Simulation summary

| Formula | Space group | Method | Remark | ΔEf [eV/atom] |
|---|---|---|---|---|
| ScCoF6 | R-3 | BEEF-vdW | doubtful: it includes the strain energy of another functional's geometry | -2.91 |
| C15 TaV2 | Fd-3m, cubic | PET-OMat-S (machine-learned potential) | - | -0.12 |
| Y3Ir3Sn | Cmcm, orthorhombic | DFT (PBEsol) | - | -0.77 |
| HfTaNbWSi2 | Amm2, orthorhombic | DFT (PBEsol) | - | -0.54 |